Relaxed structures from a DFT study of the reaction O-H* + O-B(OH)2* → (O)2B(OH)* + H2O (condensation; following O-H* + BCl3 → O-BCl2* + HCl and then O-BCl2* + H2O → O-BCl(OH)* + HCl and then O-BCl(OH)* + H2O → O-B(OH)2* + HCl; the grafted B is bonded to one O of the surface) on amorphous SiO2 with 4.1 OH per nm²

They can include metastable forms and reference structures, such as a clean host or a free molecule. Learned potentials proposed many of the starting structures, and made any amorphous part.

A slab (BH11O61Si29), relaxed in r2SCAN+rVV10 with the first 34 atoms held:
102
Lattice="12.0481 0 0 -0.1842 12.0409 0 0 0 25" pbc="T T F"
H 6.495 8.504 6
H 1.397 2.37 6.221
H 5.891 4.253 6.189
H 11.44 11.547 6.236
O 0.269 11.59 6.618
O 0.771 2.226 6.933
O 8.161 3.645 7.092
H 10.634 4.226 7.212
Si 6.606 3.958 7.436
Si 6.571 8.685 7.449
Si 0.771 0.764 7.654
O 7.192 10.182 7.744
H 2.94 4.14 7.884
Si 9.444 3.98 8.027
O 5.941 2.668 8.148
O 7.549 7.546 8.092
O 5.076 8.57 8.086
O 2.237 0.405 8.21
O 6.488 5.182 8.481
O 9.145 0.083 8.704
O 11.695 0.874 8.784
O 9.067 5.368 8.81
O 3.884 10.753 8.875
O 9.703 2.679 8.951
Si 7.654 6.183 8.968
Si 7.948 10.878 9
Si 3.326 0.06 9.346
Si 10.2 1.178 9.301
Si 4.285 9.267 9.312
O 8.806 9.659 9.647
O 2.968 8.441 9.835
O 6.863 11.426 10.101
O 5.329 9.28 10.562
O 2.308 11.819 10.685
Si 3.012 4.296 9.329
O 3.021 5.893 9.452
O 4.472 1.163 9.659
Si 5.361 2.515 9.666
O 4.38 3.746 9.988
O 1.803 3.6 10.157
O 7.308 6.416 10.533
Si 2.856 7.018 10.567
O 6.524 2.626 10.805
O 10.338 1.089 10.902
Si 9.198 9.473 11.216
O 1.413 6.784 11.267
O 11.723 3.268 11.542
O 10.681 9.992 11.519
O 4.139 7.027 11.573
Si 1.291 3.31 11.67
O 8.993 7.956 11.7
Si 7.104 11.485 11.706
O 9.036 3.182 11.767
Si 10.445 2.359 11.912
Si 4.959 8.401 11.912
Si 7.604 2.438 11.999
Si 7.65 7.083 11.955
Si 2.007 0.28 12.142
O 7.945 0.863 12.052
O 8.181 10.362 12.104
O 1.946 1.915 12.214
O 0.33 11.784 12.369
O 6.405 7.99 12.499
O 1.672 4.574 12.646
Si 1.171 6.126 12.735
O 5.865 11.302 12.73
Si 11.428 10.577 12.829
O 3.966 9.254 12.852
O 7.944 6.035 13.15
O 11.694 6.182 13.301
O 2.759 11.615 13.267
O 10.697 1.836 13.406
O 0.232 9.319 13.379
O 7.126 2.775 13.515
O 1.96 7.171 13.71
O 10.381 11.234 13.902
Si 3.364 10.272 13.961
Si 1.175 8.447 14.377
Si 5.952 11.258 14.382
Si 10.321 0.704 14.499
O 9.693 7.317 14.639
H 8.015 10.387 14.558
Si 8.312 6.451 14.684
O 8.754 0.963 14.835
Si 7.383 1.839 14.839
Si 11.161 6.656 14.779
O 6.23 0.723 14.935
O 2.288 9.486 14.892
O 7.119 10.242 14.883
O 4.567 10.675 14.941
H 6.993 8.173 15.272
O 7.14 7.232 15.446
O 0.147 7.737 15.421
O 8.644 5.078 15.516
O 11.025 5.337 15.716
O 11.244 0.84 15.808
B 9.885 4.617 15.945
H 7.342 3.733 15.978
O 7.327 2.781 16.154
H 11.166 1.679 16.281
O 9.987 3.427 16.59
H 9.112 3.018 16.713

A slab (BH11O61Si29), relaxed in r2SCAN+rVV10 with the first 34 atoms held:
102
Lattice="12.0481 0 0 -0.1842 12.0409 0 0 0 25" pbc="T T F"
H 6.495 8.504 6
H 1.397 2.37 6.221
H 5.891 4.253 6.189
H 11.44 11.547 6.235
O 0.269 11.591 6.618
O 0.771 2.226 6.933
O 8.161 3.645 7.092
H 10.633 4.226 7.212
Si 6.606 3.958 7.436
Si 6.571 8.685 7.449
Si 0.771 0.764 7.654
O 7.192 10.182 7.744
H 2.94 4.14 7.884
Si 9.444 3.98 8.027
O 5.941 2.668 8.148
O 7.549 7.546 8.092
O 5.076 8.57 8.086
O 2.237 0.405 8.21
O 6.488 5.182 8.481
O 9.145 0.083 8.704
O 11.695 0.874 8.784
O 9.067 5.368 8.81
O 3.884 10.753 8.875
O 9.703 2.679 8.951
Si 7.654 6.183 8.968
Si 7.948 10.878 9.001
Si 3.326 0.06 9.347
Si 10.2 1.178 9.301
Si 4.285 9.267 9.312
O 8.806 9.659 9.647
O 2.968 8.441 9.835
O 6.863 11.426 10.101
O 5.329 9.28 10.562
O 2.308 11.819 10.685
Si 3.014 4.295 9.33
O 3.001 5.89 9.471
O 4.471 1.166 9.663
Si 5.365 2.518 9.669
O 4.388 3.753 9.985
O 1.814 3.571 10.148
O 7.317 6.43 10.529
Si 2.845 7.023 10.582
O 6.525 2.634 10.816
O 10.359 1.098 10.9
Si 9.198 9.476 11.215
O 1.406 6.786 11.295
O 11.739 3.281 11.546
O 10.688 9.99 11.489
O 4.132 7.036 11.583
Si 1.308 3.303 11.666
O 9.007 7.964 11.716
Si 7.112 11.497 11.708
O 9.052 3.192 11.77
Si 10.461 2.37 11.904
Si 4.965 8.404 11.915
O 7.987 0.869 12.001
Si 7.623 2.437 11.994
Si 7.659 7.09 11.956
Si 2.009 0.274 12.141
O 8.18 10.364 12.105
O 1.947 1.906 12.224
O 0.332 11.774 12.358
O 6.414 8.003 12.487
O 1.715 4.56 12.634
Si 1.178 6.1 12.756
Si 11.455 10.541 12.797
O 5.884 11.376 12.759
O 3.993 9.267 12.868
O 7.946 6.038 13.134
O 0.263 9.284 13.329
O 2.749 11.608 13.273
O 10.726 1.824 13.395
O 11.714 6.1 13.353
O 7.168 2.728 13.527
O 1.966 7.141 13.736
O 10.412 11.178 13.887
Si 3.357 10.268 13.971
Si 10.354 0.655 14.443
Si 1.159 8.418 14.377
Si 5.941 11.307 14.412
H 8.007 10.481 14.624
O 8.777 0.836 14.75
Si 8.18 6.37 14.717
Si 7.468 1.803 14.843
Si 11.227 6.474 14.883
O 9.689 6.949 14.875
O 2.276 9.47 14.888
O 7.106 10.276 14.898
O 6.257 0.758 15.022
O 4.549 10.722 14.951
H 7.095 8.333 15.143
O 7.116 7.387 15.349
O 0.105 7.733 15.403
O 7.995 4.964 15.469
O 11.26 0.836 15.771
O 11.428 5.156 15.795
H 11.678 1.69 15.905
O 7.647 2.735 16.148
B 8.267 3.949 16.299
H 10.771 4.951 16.475
O 9.198 4.125 17.295
H 9.306 3.337 17.835
